PBEsol ΔSCF on r2SCAN+rVV10 geometries gives an S atom (bonded to H and C, and to Ti of the surface; donating an H bond to O) of intact adsorbed EtSH on chlorinated rutile TiO2(110), with 2.6 terminal Cl and 2.6 bridging Cl per nm² (coverage 0.87 per nm²) (remark: not checked against measurements) a core-level S 2p3/2 binding-energy shift (relative to S bonded to H and C in gaseous EtSH) of 0.06 eV.

r2SCAN+rVV10 predicts that a C atom (in a molecule with no bond to the surface; bonded to 2 H, N and C) of intact adsorbed (3-aminopropyl)triethoxysilane on β-Si3N4(0001) termination carrying 6.0 NH2 + 6.0 NH per nm² (coverage 0.67 per nm²) has a bond length C-H of 1.10 Å, a bond length C-N of 1.46 Å, a bond length C-C of 1.53 Å and a height above the adsorbate-free surface's top heavy atom of 2.8 Å.

B3LYP-D4/C-PCM gives the first saddle point on the pathway for aqueous-phase Si–N cleavage by HF in a SiF3–NHSiH3 cluster representing silicon nitride (no further explicit waters, etchant at 1 mol/L, associative path; at this point: Si-F forms and H transfer) a Si-N distance (bond to the leaving group) of 1.765 Å, a magnitude of the imaginary frequency of 421 cm-1, a Si-F distance (forming bond) of 2.418 Å and an angle between the forming bond and the bond to the leaving group of 67 degrees.

PBEsol gives tin-doped HfO2 in the polar Pca2_1 phase, Sn on 6.25% of cation sites ((001) film at 0% biaxial strain, one quasi-random Hf30Sn2O64 cell) (remark: not checked against measurements) a lattice constant a of 5.234 Å, a lattice constant b of 5.017 Å and a lattice constant c of 5.046 Å.

r2SCAN-D4/SMD//B3LYP-D4 predicts that the aqueous cleavage of the Sn-O bond of Sn(OH)3-OSn(OH)3 (a cluster model of SnO2) by two HF (3 further explicit waters, etchant at 1 mol/L, its parts already together, a path on which the metal first binds the new group) (remark: this method missed its lab check; includes the metal's uptake of water; the metal may hold too few waters; forms with a further bridge, which can be much lower, were left out) has a Gibbs energy of the second transition state relative to the separated reactants (Sn-F forms and H transfer, 25 °C) of -110.0 kJ/mol.

LDA gives Mg/Ti co-substituted wurtzite GaN with cation-site fractions of 16.7% Mg and 16.7% Ti ((0001) film at +2% biaxial strain, one quasi-random Ga32Mg8Ti8N48 cell, uniform polarization reversal through the layered hexagonal structure) (remark: the same calculation in r2SCAN+rVV10 missed its lab check; real films switch at far lower fields) an intrinsic coercive field from the path's steepest slope (forward) of 20.6 MV/cm and an intrinsic coercive field from the path's steepest slope (backward) of 20.8 MV/cm.

harmonic transition-state theory on optB88-vdW//rev-vdW-DF2 gives the splitting of adsorbed SiCl3F into adsorbed SiCl2F and one chlorine adatom on the silicon-terminated (210) face of HfSi (axis lengths b < c < a) (remark: the same calculation in rev-vdW-DF2 missed its lab check on barriers; the saddle is mainly another motion than the bond's breaking) a log10 of the forward rate constant in s⁻¹ (200 °C) of 10.3, a log10 of the forward rate constant in s⁻¹ (300 °C) of 10.7, a log10 of the forward rate constant in s⁻¹ (400 °C) of 10.9, a log10 of the backward rate constant in s⁻¹ (300 °C, per site at unit coverages) of -8.4 and a log10 of the reaction probability per collision from the gas (300 °C) of -0.3.

PBEsol predicts that diffusion of the pair of substitutional La and a vacancy on Hf sites along the (100) twin boundary in monoclinic HfO2 (charge -5) (remark: the same calculation in r2SCAN missed its lab check; no finite-size charge correction) has a migration barrier (along [010]) of 3.51 eV, a migration barrier (along [001]) of 3.45 eV and a migration barrier in the easiest direction minus the bulk's of 0.06 eV.

r2SCAN gives a Zn atom (bonded to 5 O at 1.91 to 2.19 Å) in amorphous In-Ga-Zn oxide (In:Ga:Zn = 1:1:4) (defect-free, quenched sample 6) (remark: such values missed their lab check; a learned potential made the glass; the sign means little, as η is near 1) a quadrupole coupling C_Q of ⁶⁷Zn of 22.1 MHz and a field-gradient asymmetry η of 0.92.

DD-PBE0 on HSE06 geometries gives a Re-for-Ga substitution (Re_{Ga}) in ZnGaInO4 (P2/m, monoclinic) (Ga and Zn ordered in rows, charge +2, spin 1, about Cs symmetry, nucleus: O with 1 Re at 1.96 Å and 3 In at 2.25 to 2.31 Å, 1.96 Å from the atom with the most spin) an isotropic ¹⁷O hyperfine coupling a of -2.28 MHz, an axial ¹⁷O hyperfine coupling b (A∥ = a + 2b) of 4.83 MHz, a quadrupole coupling eQVzz/h of ¹⁷O of -2.49 MHz and a net spin on the atom (in its Voronoi cell) of 0.117 electrons.

PBEsol gives rock salt-type GaN:Zn,W (12.5% Zn, 4.17% W, relative to all cations) (stress-free, one quasi-random Ga40Zn6W2N48 cell) (remark: the same calculation in r2SCAN+rVV10 missed its lab check) an energy relative to the wurtzite phase of 708.1 meV per formula unit.

r2SCAN on HSE06 geometries gives N on O's site next to interstitial Li in α-quartz SiO2 (P3221) (charge -1, spin 1/2, about C1 symmetry, nucleus: O with 2 Si at 1.62 to 1.71 Å, 1.71 Å from the atom with the most spin) (remark: this charge is never the stable one; in a test radical the isotropic part was over 25% off the all-electron value) an isotropic ¹⁷O hyperfine coupling a of -126 MHz and an axial ¹⁷O hyperfine coupling b (A∥ = a + 2b) of -23.5 MHz.

HSE06 gives the O-N pair (O_{P}–N_{P}) in zinc-blende InP (F-43m, cubic) (charge 0, spin 1/2, about Cs symmetry, nucleus: N with 4 In at 2.23 to 2.25 Å, part of the defect, 2.25 Å from the atom with the most spin) a net p spin on the atom (in its PAW sphere) of 0.052 electrons.

r2SCAN gives an O atom (bonded to 2 In and 1 Zn; 3.87 Å from the defect) at an O vacancy with one H 3.2 Å away (charge -1; as H on metal; the missing O was bonded to 1 In, 1 Ga and 1 Zn; the metals nearest to the vacant site are In at 1.7 Å, In at 2.0 Å, In at 2.3 Å, Zn at 2.3 Å and Zn at 3.7 Å) in non-crystalline In–Ga–Zn oxide with [In]:[Ga]:[Zn] = 5:1:6 (remark: not checked against measurements; a learned potential made the glass; the structure isn't a minimum in HSE06; metals trap two of the electrons, and in HSE06 such forms are almost never as stable as charge +1; without the cell's charged background, about 0.2 eV higher per unit of positive charge; with the core hole its sign may differ) an initial-state O 1s binding-energy shift (relative to its element's mean in the defect-free film) of -0.65 eV and an initial-state O 1s binding-energy shift (relative to the same atom without the defect) of -0.10 eV.

optB88-vdW//rev-vdW-DF2 predicts that the reaction CHCHCCHCHCHCC* + O* → CHCHCCCHCHCC* + OH* on Rh(100) (remark: the same calculation in rev-vdW-DF2 missed its lab check) has an activation barrier from the separately adsorbed reactants of 1.40 eV.

r2SCAN on HSE06 geometries gives a Cr-for-Ga substitution (Cr_{Ga}) in zinc-blende GaP (charge -2, spin 5/2, about Td symmetry, nucleus: P with 3 Ga at 2.31 Å and 1 Cr at 2.40 Å, 2.4 Å from the atom with the most spin, mean of 4 alike) (remark: the isotropic part lacks core polarization) an isotropic ³¹P hyperfine coupling a of -36.9 MHz and an axial ³¹P hyperfine coupling b (A∥ = a + 2b) of -0.72 MHz.